thortveitite (Sc2Si2O7) [C2/m, monoclinic], +3% biaxial strain in the (001) plane by HSE06 hybrid DFT → theoretical band gap 6.09 eV
orthorhombic Ag3NbSe4 [Ima2, orthorhombic] by revPBE → electronic DOS in a window of about ±0.4 eV centered on the Fermi energy 0.320 states/eV per atom
monoclinic RuO4 [C2/c, monoclinic], +1.6% uniaxial strain along [001], other dimensions held by PET-OMAD-S+D3(BJ) (machine-learned potential) → strain energy E_s 0.317 meV per atom, uniaxial stress σ (positive in tension) 0.364 GPa
bcc Au by DFT (PBEsol) → electronic DOS in a window of about ±0.2 eV centered on the Fermi energy 0.281 states/eV per atom, average band velocity magnitude at E_F 14.07 10⁵ m/s, elastic modulus C11 168.7 GPa, elastic modulus C12 178.7 GPa, elastic modulus C44 72.82 GPa